Calculated properties

Formula, Space group, System, Method, Remark, Defect formation energy [eV]
tetragonal ordered Ta0.75Nb0.25Co2, P-4m2, "neutral Va_Ta center (next to 12 Co and 4 Ta), vs. pure elements, 24 atoms/cell", N12, doubtful: it includes the strain energy of another functional's geometry, 3.86
ZnCd3Se4, P-43m, "neutral Se vacancy, 32-atom cell, from the pure elements", DFT (PBEsol), -, 2.51
rhombohedral Cr4SbSe8, R-3m, "neutral Va_Se center (3-fold site), vs. pure elements, 26 atoms/cell", DFT (r2SCAN), -, 1.03
tetragonal Ag9Zn2Ga, P4/mmm, "neutral Zn_Ag center (site 4 of 4), vs. pure elements, 24 atoms/cell", DFT-LDA, doubtful: it includes the strain energy of another functional's geometry, 0.05
tetragonal Ba2RhIr3Sn4, P-4m2, "neutral Rh_Sn center (site 1 of 3), vs. pure elements, 30 atoms/cell", DFT (r2SCAN), -, 1.47
orthorhombic SrLaAgSe3, Cmcm, "neutral H_i center, vs. pure elements, 36 atoms/cell", DFT (PBEsol), -, 1.63
tetragonal Y2Ni4ZnAs3, P-4m2, "neutral Va_Ni center (site 3 of 3), vs. pure elements, 30 atoms/cell", PET-OMat-S (machine-learned potential), -, 0.56
orthorhombic La2Pt5Zn5, Pmmm, "neutral Va_La center (next to 6 Pt and 12 Zn), vs. pure elements, 24 atoms/cell", r2SCAN+SOC, -, 4.23
rhombohedral Y6VO12, R-3, "neutral Li_i center, vs. pure elements, 38 atoms/cell", DFT-LDA, doubtful: it includes the strain energy of another functional's geometry, -3.52
tetragonal TiIr2In, P4/mmm, "neutral Ti_Ir center, vs. pure elements, 32 atoms/cell", r2SCAN+D3(BJ), -, 0.98
InAl5N4As2, R3, "neutral As vacancy (next to 3 Al and 1 In), 48-atom cell, from the pure elements", MACE-MPA-0 (machine-learned potential), -, 2.24
rhombohedral Y8Si3PTe4, R-3m, "neutral Te_Si center, vs. pure elements, 32 atoms/cell", DFT (PBEsol), -, -1.33
monoclinic CsSc3Cu2Te6, C2/m, "neutral Sc_Te center (next to 3 Cu and 2 Sc), vs. pure elements, 36 atoms/cell", MACE-MPA-0 (machine-learned potential), -, 3.06
hexagonal Zr5Pb3As, P63/mcm, "neutral Va_Zr center (8-fold site), vs. pure elements, 36 atoms/cell", DFT-LDA, doubtful: it includes the strain energy of another functional's geometry, 2.67
orthorhombic MgS, Pmmn, "neutral Va_S center (site 1 of 2), 72-atom simulation cell, S-rich chemical potentials", r2SCAN+D4, -, 4.87
triclinic SrAu10Zn2, P-1, "neutral Va_Au center (site 3 of 6), vs. pure elements, 26 atoms/cell", DFT (r2SCAN), -, 0.67
tetragonal Ti2Ir9Ni, P4/mmm, "neutral Va_Ir center (site 3 of 4), vs. pure elements, 48 atoms/cell", DFT (r2SCAN), -, 2.65
orthorhombic ordered Mg2.5Zn0.5Ag, Pbam, "neutral Va_Zn center, vs. pure elements, 32 atoms/cell", r2SCAN+rVV10, -, 0.37
rhombohedral YB, R-3m, "neutral Va_B center, 28-atom simulation cell, B-rich chemical potentials", hybrid DFT (HSE06), doubtful: it includes the strain energy of another functional's geometry, 2.27
tetragonal La2RhBi4, P-4m2, "neutral La_i center, vs. pure elements, 28 atoms/cell", PET-OMAD-S (machine-learned potential), -, -0.91
cubic ScIr2In, Fm-3m, "neutral Va_In center, vs. pure elements, 32 atoms/cell", MACE-MPA-0 (machine-learned potential), -, 2.86
tetragonal Fe2RhAu, P4/mmm, "neutral Va_Au center, vs. pure elements, 32 atoms/cell", DFT (PBEsol), -, 2.41
Ti2Mo2SSe7, P3m1, "neutral Ti vacancy (site 1 of 2), 36-atom cell, from the pure elements", MS-PBEl, doubtful: it includes the strain energy of another functional's geometry, 4.47
tetragonal Mg3Pd12Ag, P4/mmm, "neutral Va_Pd center (site 2 of 5), vs. pure elements, 32 atoms/cell", r2SCAN+D3(BJ)-ATM, -, 1.20
tetragonal Ca3Cu2O4Br2, I4/mmm, "neutral Ca_i center, vs. pure elements, 33 atoms/cell", MACE-MPA-0 (machine-learned potential), doubtful: it includes the strain energy of another functional's geometry, 0.33
In5AlAs5Sb, P3m1, "neutral As vacancy (site 1 of 5), 36-atom cell, from the pure elements", PET-OMat-S (machine-learned potential), -, 2.09
CaY2Cu6, P6/mmm, "neutral Cu interstitial, 27-atom cell, from the pure elements", OFR2, doubtful: it includes the strain energy of another functional's geometry, 0.63
cubic CaAu7, Fm-3m, "neutral Va_Au center (next to 12 Au), 32-atom simulation cell, Au-rich chemical potentials", r2SCAN+SOC, -, 0.62
orthorhombic Ti2PtAl3, Imma, "neutral O_i center, vs. pure elements, 24 atoms/cell", WC, doubtful: it includes the strain energy of another functional's geometry, -2.73
tetragonal Y2Ir5P2, P4/mmm, "neutral Va_P center, vs. pure elements, 36 atoms/cell", DFT (r2SCAN), -, 3.74
trigonal HfSn3S4Se4, P3m1, "neutral Hf_Sn center (site 1 of 3), vs. pure elements, 36 atoms/cell", DFT-LDA, doubtful: it includes the strain energy of another functional's geometry, -2.81
monoclinic Co6NiSi7, C2/m, "neutral Va_Co center (site 2 of 3), vs. pure elements, 28 atoms/cell", DFT (PBEsol), -, 0.62